- Co(AsF3)2(AsF6)2 (P2_1/c, no. 14): r2SCAN+U+rVV10 electron density of states mass 22 m_e, effective density of conduction states at 300 K 2.6e+21 per cm³, distance to the next conduction band of its spin 0.00 eV, distance to the conduction bottom of the other spin 0.89 eV, hole density of states mass 20 m_e, effective density of valence states at 300 K 2.2e+21 per cm³
- CsK2AgO2 (I4/mmm, no. 139): r2SCAN+rVV10 volume 23.1 Å³ per atom
- BaSrTi2OSe2F2 (I4mm, no. 107): DFT (r2SCAN) field gradient Vzz (Ba) -2.43 ×10²¹ V/m², field gradient's asymmetry (Ba) 0.00, quadrupole coupling size (Ba) 13.8 MHz, highest NQR line (Ba) 6.92 MHz, field gradient Vzz (Sr) 2.24 ×10²¹ V/m², field gradient's asymmetry (Sr) 0.00
- Sr4CaMg5 (P4/mmm): DFT (r2SCAN) (remark: metallic, and in good metals electrons carry most of the heat) bulk over shear modulus 1.64, longitudinal sound speed 4.05 km/s, transverse sound speed 2.35 km/s, mean sound speed 2.61 km/s, Debye temperature 235 K, minimum lattice thermal conductivity 0.45 W/(m K)
- Na3PaHf2S6 (C2/m, no. 12): hybrid DFT (HSE06) sizes of the largest moments within atomic spheres (Pa) 0.87 μB, sizes of the largest moments within atomic spheres (Hf) 0.27 μB
- C21H28N2O6 (P1, no. 1): hybrid DFT (HSE06) calculated band gap 3.44 eV
- Ta4Cu2N (Fd-3m, no. 227): DFT (r2SCAN) absorption of a small sphere in water (400 to 700 nm) 13 μm²/μm³, absorption of a small sphere in water (700 to 1350 nm) 3.8 μm²/μm³
- C10H8N2O6V2Zn (P-1, no. 2): r2SCAN+rVV10 electrons per atom (filled shells, N 2p) 3.7, band centre from the valence band top (filled shells, N 2p) -4.29 eV, electrons per atom (filled shells, H 1s) 0.7, band centre from the valence band top (filled shells, H 1s) -5.63 eV, electrons per atom (filled shells, Zn 3d) 9.9, band centre from the valence band top (filled shells, Zn 3d) -4.35 eV
- Ba4CuSb3O12 (Im-3m): DFT (r2SCAN) electrons per atom (filled shells, Ba 5p) 5.9, band centre from the Fermi level (filled shells, Ba 5p) -12.34 eV, electrons per atom (filled shells, Cu 3d) 9.6, band centre from the Fermi level (filled shells, Cu 3d) -0.82 eV, electrons per atom (filled shells, Sb 5s) 0.7, band centre from the Fermi level (filled shells, Sb 5s) -9.57 eV
- BaGe3Se4 (Pm, no. 6): r2SCAN+rVV10 shifted to the HSE06 gap refractive index at long wavelengths 3.29, electronic permittivity 10.8, refractive index at 589 nm 3.76, birefringence at long wavelengths 0.387, birefringence at 589 nm 0.927, onset of direct absorption at 1 per μm 1.11 eV
- Pd7GeP2 (I4/mmm, no. 139): DFT (r2SCAN) nearest neighbours (Pd–P) 2.38 Å, nearest neighbours (Pd–Ge) 2.78 Å
- ThGe (Fm-3m, no. 225): DFT (r2SCAN) absorption of a small sphere in water (400 to 700 nm) 14 μm²/μm³, absorption of a small sphere in water (700 to 1350 nm) 6.3 μm²/μm³
- Fr2AgSbBr6 (Fm-3m, no. 225): r2SCAN+rVV10 electron density of states mass 0.71 m_e, effective density of conduction states at 300 K 1.5e+19 per cm³, distance to the next conduction band 2.14 eV, hole mass 0.37 m_e, hole density of states mass 1.0 m_e, effective density of valence states at 300 K 2.7e+19 per cm³
- HfMnCo2Ir2Al2 (P-4m2, no. 115): DFT (r2SCAN) (remark: metallic, and in good metals electrons carry most of the heat) bulk over shear modulus 2.01, longitudinal sound speed 5.29 km/s, transverse sound speed 2.89 km/s, mean sound speed 3.23 km/s, Debye temperature 401 K, minimum lattice thermal conductivity 1.1 W/(m K)
- SrNbH5 (Pnnm, no. 58): DFT (r2SCAN) electron density of states mass 1.7 m_e, effective density of conduction states at 300 K 5.4e+19 per cm³, distance to the next conduction band 0.00 eV, hole mass 1.9 m_e, hole density of states mass 7.4 m_e, effective density of valence states at 300 K 5e+20 per cm³
- Y3Ni2Ir7 (R-3m, no. 166): DFT (r2SCAN) states at the Fermi level 0.84 per eV per atom
- Sc8InS4 (I4/m, no. 87): DFT (r2SCAN) reflectance (450 nm) 42 %, reflectance (550 nm) 44 %, reflectance (633 nm) 45 %, reflectance (650 nm) 46 %
- V6SnGe (Pm-3, no. 200): DFT (r2SCAN) electrons per atom (filled shells, V 3d) 4.0, band centre from the Fermi level (filled shells, V 3d) -1.41 eV, electrons per atom (filled shells, Sn 5s) 1.3, band centre from the Fermi level (filled shells, Sn 5s) -8.66 eV, electrons per atom (filled shells, Sn 5p) 3.2, band centre from the Fermi level (filled shells, Sn 5p) -3.46 eV
- perrierite-type Sr4Ti5Si4O22 (C2/m, no. 12): r2SCAN shifted to the HSE06 gap onset of direct absorption at 1 per μm 4.23 eV, calculated onset above band gap 0.64 eV, onset of direct absorption at 10 per μm 4.64 eV, direct absorption at 589 nm 0.00 per μm, efficiency of an ideal solar cell 0.5 μm thick by direct absorption 0.1 %
- Sr2IrTaO6 (C2/m, no. 12): DFT (r2SCAN) gap slope with pressure 14.1 meV/GPa, calculated gap slope with log volume -2.70 eV, calculated least direct gap slope with log volume -2.64 eV, hydrostatic bulk modulus 191 GPa
- δ-VO(PO4): DFT (r2SCAN) electron mass (in the ab plane) 4.0 m_e, electron mass (along c) 3.7 m_e
- C12H8MnN2Se3Sn (P-1, no. 2): r2SCAN+rVV10 shifted to the HSE06 gap calculated onset above band gap 0.01 eV, onset of direct absorption at 10 per μm 3.68 eV, direct absorption at 589 nm 0.00 per μm, efficiency of an ideal solar cell 0.5 μm thick by direct absorption 12.8 %
- Ta5Si3B (P6_3/mcm, no. 193): DFT (r2SCAN) colour CIELAB (L*) 78, colour CIELAB (a*) 0.00, colour CIELAB (b*) 5, colour CIELAB (C*) 5
- Na2BaThTe4 (P2/m, no. 10): r2SCAN+rVV10 calculated least direct gap with spin-orbit coupling 1.41 eV